DFT results

Compound & System & Theory & Remark & Result \\
\hline
amorphous SiO2 with 4.1 OH per nm² & reaction [C4H9O3P]H* + MoO2Cl2 → [C4H9O3P]MoO2Cl* + HCl at a full inhibitor layer of butylphosphonic acid (bound by BuPO3H2 + OH* → PC4H10O3* + H2O; 3.4 per nm²), 1.45 nm² cell & ωB97M-V//r2SCAN+rVV10 & not checked against measurements; a chelated product may be lower; one patch of a glass that a learned potential made; the slab has a lower form & reaction energy (from the separated reactants to the adsorbed products) -0.69 eV; reaction energy (from the separated reactants to the separated products) -0.53 eV \\
reaction MoO2(CH3C(O)CC(CH3)O)(acac)* → MoO2(acac)* + CH3C(O)CC(CH3)O* on Mo(110) & acac: acetylacetonate & r2SCAN+rVV10//rev-vdW-DF2 & this method puts whole depositions too far uphill; close to its periodic image, so may depend on the cell's size & reaction energy (each species adsorbed separately) -0.88 eV \\